Simulation summary

As2STe2 in R-3m, No. 166, two-dimensional crystal, N = 2 layers
functional: r²SCAN+rVV10
electron band mass: 0.09 m₀

Mg2SSe4Zn3 in Cm, No. 8
functional: HSEsol
electron band mass: 0.17 m₀

BiLuO4 in I41/a, No. 88
functional: BLYP+U
electron band mass: 0.27 m₀

Al2Mg2Se3Te2 in P-3m1, No. 164
functional: PBEsol+D3(BJ)
electron band mass: 0.29 m₀

CuAg2TaSSe3 in Cm
functional: BEEF-vdW
electron band mass: 0.51 m₀

AsCdPSr2 in Cmc21, No. 36
functional: LDA
electron band mass: 0.10 m₀

Cs5F2H4K in C2/m, No. 12
functional: r²SCAN+D3(BJ)-ATM+SOC
remark: doubtful
electron band mass: 0.71 m₀

GaHO3S in P-1, No. 2
functional: HSE
electron band mass: 1.00 m₀

Bi2S2Se in Immm, No. 71
functional: LAK
electron band mass: 0.20 m₀

Ga4AlP3Sb2 in Cm
functional: HSEsol+SOC
electron band mass: 0.24 m₀

BF5Sr in Amm2, No. 38
functional: HSE
electron band mass: 0.55 m₀

Bi2BrClO2 in P4mm, No. 99, two-dimensional crystal, N = 2 layers
functional: rev-vdW-DF2
electron band mass: 0.27 m₀

ordered GaSe0.75S0.25 in C2/m, No. 12, two-dimensional crystal, 1 monolayer
functional: r²SCAN-L
electron band mass: 0.25 m₀

AsF5KORb in Imm2, No. 44
functional: r²SCAN
electron band mass: 0.83 m₀

K2NbO4Rb in I-42m, No. 121
functional: mBEEF
electron band mass: 0.63 m₀

Ba2Bi2Mg in Ibam, No. 72
functional: GGA-PBEsol
electron band mass: 0.31 m₀

AuRbS2 in P4/mbm, No. 127
functional: LDA
electron band mass: 0.61 m₀

Al4AsGaSb4 in Imm2, No. 44
functional: HSEsol
electron band mass: 0.12 m₀

germanium monoselenide in R-3m, No. 166, two-dimensional crystal, N = 2 layers
functional: r²SCAN+rVV10
remark: doubtful
electron band mass: 0.28 m₀

F2O6P2Sn in P-3, No. 147
functional: r²SCAN
electron band mass: 0.74 m₀

Hf2N4Sn in Cmcm, No. 63
functional: mTASK
electron band mass: 0.67 m₀

CaO5PbTi in P-1, No. 2
functional: r²SCAN
electron band mass: 0.46 m₀

Br2CsFSn in P21/m, No. 11
functional: GGA-PBEsol
electron band mass: 0.48 m₀

HHgI in P1, No. 1, two-dimensional crystal, N = 2 layers
functional: HSEsol
electron band mass: 0.29 m₀